- ScTiRh (space group P4/nmm, #129): DFT (LDA) DOS near EF (about ±0.2 eV) 0.937 states/eV per atom
- Pt2CdCu (space group P4mm, #99): r2SCAN-L DOS near EF (about ±0.2 eV) 0.482 states/eV per atom, Fermi velocity averaged over the Fermi surface 6.826 10⁵ m/s
- Mo2TaVC4 (space group R-3m), on the lattice of Ti2TaVC4: SG4 DOS near EF (about ±0.2 eV) 0.507 states/eV per atom
- Ru2Al3 (space group I4/mmm, #139), +1% axial strain in the [100] direction: DFT-HSE06 DOS near EF (about ±0.2 eV) 0.183 states/eV per atom, strain energy 1.263 meV per atom, axial stress under uniaxial loading (tensile positive) 3.001 GPa
- NiAgGaAl (space group F-43m, #216), with the lattice vectors of NiCuGaAl: DFT-PBEsol DOS near EF (about ±0.2 eV) 0.217 states/eV per atom, Fermi velocity averaged over the Fermi surface 11.12 10⁵ m/s, maximum local spin moment 0.000 Bohr magnetons, isotropically averaged Drude plasma energy 7.654 eV, product of resistivity and electron mean free path, averaged over directions 9.410 10⁻¹⁶ Ω m²
- NbIrCo (space group P6_3/mmc, #194), at a pressure of 4 GPa: DFT (LDA) DOS near EF (about ±0.2 eV) 0.749 states/eV per atom
- Rh2PdZn3 (space group P4/mmm, #123): vdW-DF2 DOS near EF (about ±0.2 eV) 0.467 states/eV per atom
- Mg3Pd2CuGa3 (space group P-62m, #189): DFT-HSE06 DOS near EF (about ±0.2 eV) 0.300 states/eV per atom
- HfNiBi (space group F-43m, #216), (110)-plane biaxial strain: -1.5%: WC DOS near EF (about ±0.2 eV) 0.586 states/eV per atom, Fermi velocity averaged over the Fermi surface 4.787 10⁵ m/s
- BaYPd2Al4 (space group Amm2): BEEF-vdW DOS near EF (about ±0.2 eV) 0.576 states/eV per atom
- WMoC2 (space group Pmm2, #25): DFT (LDA) DOS near EF (about ±0.2 eV) 0.188 states/eV per atom, Fermi velocity averaged over the Fermi surface 5.263 10⁵ m/s
- Au3Li (space group P4/mmm, #123): r2SCAN+SOC DOS near EF (about ±0.2 eV) 0.258 states/eV per atom
- NbWAlCu (space group Pmm2), on the lattice of NbWIrCu: BEEF-vdW DOS near EF (about ±0.2 eV) 0.693 states/eV per atom, Fermi velocity averaged over the Fermi surface 3.038 10⁵ m/s
- WSi2 (space group Fddd, #70): HISS DOS near EF (about ±0.2 eV) 0.141 states/eV per atom
- Cu5InSb (space group P4/mmm, #123): DFT-HSE06 DOS near EF (about ±0.2 eV) 0.200 states/eV per atom
- CaNiCu2 (space group R3m, #160): DFT-PBEsol DOS near EF (about ±0.2 eV) 0.449 states/eV per atom, Fermi velocity averaged over the Fermi surface 5.579 10⁵ m/s
- Y3Rh2Ag (space group P4/mmm, #123): DFT-PBEsol (remark: doubtful) DOS near EF (about ±0.2 eV) 0.726 states/eV per atom
- AgBaAs (space group P-6m2, #187): optB88-vdW DOS near EF (about ±0.2 eV) 0.025 states/eV per atom, isotropic shear modulus μ (Hill approximation) 30.19 GPa, Hill-averaged Young's modulus 75.90 GPa, c11 111.6 GPa, c12 43.33 GPa, c13 21.26 GPa
- Ba3Sr (space group Pm-3m): DFT (LDA) DOS near EF (about ±0.2 eV) 1.683 states/eV per atom, Fermi velocity averaged over the Fermi surface 2.605 10⁵ m/s
- VNi5 (space group C2/m, #12): DFT-r2SCAN DOS near EF (about ±0.2 eV) 0.998 states/eV per atom
- 1T-MnSe2 (space group P-3m1, #164), +2.25% biaxial strain in (0001), no Poisson relaxation: rVV10 DOS near EF (about ±0.2 eV) 0.471 states/eV per atom, Fermi velocity averaged over the Fermi surface 2.815 10⁵ m/s, spin polarization near the Fermi level -5.28 %, maximum local spin moment 3.133 Bohr magnetons, strain energy 6.511 meV per atom, ⟨σ∥⟩ (tension positive) 2.270 GPa [expt.: unstrained MnSe2 (pyrite, Pa-3): ordered moment 5 μB (for Mn)]
- Ag2TiCrS4 (space group P2/m): mBEEF DOS near EF (about ±0.2 eV) 0.131 states/eV per atom, spin polarization near the Fermi level 99.78 %, maximum local spin moment 3.106 Bohr magnetons
- Mn5Pt (space group Cmmm, #65): DFT-PBEsol (remark: doubtful) DOS near EF (about ±0.2 eV) 0.911 states/eV per atom, spin polarization near the Fermi level 11.43 %, maximum local spin moment 2.229 Bohr magnetons
- TaTi2Mo3 (space group P4/mmm, #123): TPSS DOS near EF (about ±0.2 eV) 1.530 states/eV per atom